At the SOGGA level, a Bi atom occupying a Sn lattice site (Bi_Sn) in Ni₆SnSe₂ (Cm) (sublattice concentration 1/4) (remark: doubtful: it includes the strain energy of another functional's geometry) shows an energy of substitution of 1.58 eV.